CoNiCuAl2 (P3m1) / DFT-r2SCAN / a-axis lattice constant 3.927 Å / cell length c 4.848 Å / density 6.030 g/cm3 / average distance from each atom to its closest neighbor 2.378 Å / min. internuclear distance 2.325 Å
ZnTbRbTe<sub>3</sub> (#63) / DFT-PBEsol (remark: not the ground state) / a-axis lattice constant 4.346 Å / b-axis lattice constant 16.06 Å / cell length c 11.53 Å
w-BN (#186), selenium incorporated on the boron sublattice, 1 in 24 / DFT-r2SCAN / a-axis lattice constant 2.591 Å / cell length c 4.279 Å / average bond length at the dopant site (4 nearest neighbors) 1.978 Å / volumetric strain based on volume per atom 5.462 %
GaInNb<sub>4</sub>B<sub>2</sub> (#187), germanium incorporated on the gallium sublattice, 1 in 4 / DFT-r2SCAN / a-axis lattice constant 3.223 Å / cell length c 14.05 Å / average bond length at the dopant site (6 nearest neighbors) 2.813 Å / volumetric strain based on volume per atom -0.266 %
B20 RuGe (P213), Sn substituting for Ge, 12.5% Sn / DFT-r2SCAN / a-axis lattice constant 4.896 Å / average bond length at the dopant site (13 nearest neighbors) 2.850 Å / volumetric strain based on volume per atom 2.617 %
Ca2Ga2O5 (Ima2), Pb substituting for Ca, 1 in 8 / DFT-HSE06 / a-axis lattice constant 14.66 Å / b-axis lattice constant 5.600 Å / cell length c 5.394 Å / average bond length at the dopant site (7 nearest neighbors) 2.577 Å / volumetric strain based on volume per atom 1.629 %
Al<sub>3</sub>PAsSb (#21), nitrogen incorporated on the arsenic sublattice, 25% N / DFT-HSE06 / a-axis lattice constant 5.677 Å / b-axis lattice constant 16.80 Å / cell length c 5.675 Å / average bond length at the dopant site (4 nearest neighbors) 2.023 Å / volumetric strain based on volume per atom -6.127 %
TaLaN<sub>2</sub>O (#26) / DFT-r2SCAN / a-axis lattice constant 4.084 Å / b-axis lattice constant 5.685 Å / cell length c 5.744 Å
wurtzstannite ZnCu<sub>2</sub>GeS<sub>4</sub>, tungsten incorporated on the germanium sublattice, 1 in 4 / DFT-r2SCAN / a-axis lattice constant 7.448 Å / b-axis lattice constant 6.477 Å / cell length c 6.184 Å / average bond length at the dopant site (4 nearest neighbors) 2.303 Å / volumetric strain based on volume per atom 0.617 %
Ni<sub>2</sub>PtMo (#139) / DFT-r2SCAN / a-axis lattice constant 3.743 Å / cell length c 7.344 Å
Hf<sub>5</sub>Ge<sub>3</sub> (#193), scandium incorporated on the hafnium sublattice (8-fold site), 1 in 20 / DFT-r2SCAN / a-axis lattice constant 7.955 Å / cell length c 5.535 Å / average bond length at the dopant site (8 nearest neighbors) 2.806 Å / volumetric strain based on volume per atom -0.024 %
V<sub>3</sub>Zr<sub>4</sub>N<sub>7</sub> (#160), sulfur incorporated on the nitrogen sublattice (site 7 of 7), 14.3% S / DFT-r2SCAN (remark: doubtful: the cells may be in different spin or electronic states, so their differences needn't come from the stated change) / a-axis lattice constant 3.198 Å / volumetric strain based on volume per atom 9.586 %
Ga<sub>2</sub>Ni<sub>3</sub>La<sub>2</sub> (#11) / DFT-r2SCAN / a-axis lattice constant 4.105 Å / b-axis lattice constant 7.028 Å / cell length c 9.242 Å
In<sub>3</sub>Ag<sub>2</sub>RhLa<sub>3</sub> (#157) / DFT-r2SCAN / a-axis lattice constant 7.628 Å / cell length c 4.489 Å
Fe3Co4NiB4 (Amm2), Cr substituting for Fe (next to 4 B, 6 Co, 4 Fe and 1 Ni), 1 in 9 / DFT-PBEsol / a-axis lattice constant 6.957 Å / b-axis lattice constant 4.150 Å / cell length c 7.055 Å / average bond length at the dopant site (15 nearest neighbors) 2.443 Å / volumetric strain based on volume per atom 0.049 %
Pb7S4Se3 (C2/m), Cl substituting for Se (site 2 of 2), 1 in 9 / DFT-r2SCAN / a-axis lattice constant 7.461 Å / b-axis lattice constant 4.277 Å / cell length c 24.67 Å / average bond length at the dopant site (6 nearest neighbors) 3.185 Å / volumetric strain based on volume per atom 0.462 %